Simulation summary

formula, symmetry, system, theory, remark, result, expt.
hafnium titanate, I-4m2, -, DFT-r2SCAN, -, net magnetic moment μ 0.0 μ_B/atom, -
SrLaGaSnO6, Pc, "wavelength: 193, thickness: 2000, diameter: 50, bias: 3, gap: HSE06, bands: semilocal", "HSE06, with r²SCAN's spin-orbit correction", -, computed energy gap of the photodiode's absorbing layer 4.42 eV, -
xenon difluoride, I4/mmm, NSP calculation, HSE06+D3, -, ΔHf -0.6 eV per atom, "XeF2 (solid, I4/mmm): formation enthalpy = -164 kJ/mol (298 K)"
GdNbO4, C2/c, -, Boltzmann equation in r²SCAN, -, off-diagonal share of the lattice thermal conductivity at 300 K from r2SCAN Boltzmann transport 8.27 %; average phonon linewidth-to-frequency ratio at 300 K from the Boltzmann transport equation with r2SCAN 2.42 %, -
W3Ge, Pm-3n, (111) surface, DFT-r2SCAN, -, specific surface energy 2.7 J/m2, -
Na4GaAlTa2O10, Pmc21, "gap: HSE06, wavelength: 1550, thickness: 500", "r²SCAN with independent particles and HSE06's gap, at 1550 nm", -, refractive index at 1550 nm (for photon energies below the direct gap) 1.87; double refraction at 1550 nm (if that is longer than the direct-gap wavelength) 0.007, -
AgAl, P-6m2, -, r²SCAN+rVV10, -, net magnetic moment μ 0.0 μ_B/atom, -
Mg2NiO3, P-3m1, temperature: 300, Boltzmann equation in r²SCAN, without scattering by spins, isotropic average of the lattice thermal conductivity at 300 K at the r2SCAN level 23.4 W m⁻¹ K⁻¹; minimum principal component of κph(300 K) from the BTE at the r²SCAN level 17.85 W m⁻¹ K⁻¹; r2SCAN Boltzmann-transport lattice thermal conductivity anisotropy (highest/lowest direction) at 300 K 1.47, -